First-principles data

## ordered MoSSe0.5Te0.5 (space group #156)
LDA results
calculated E_gap: 0.17 eV

## TiV2NbO8 (space group #65), -1.5% strain along the [100] axis, no transverse cell relaxation
PBE results
avg. NN distance rNN: 1.954 Å
shortest O–neighbor distance in the first coordination shell: 1.917 Å
longest O–neighbour distance in the first coordination sphere: 2.004 Å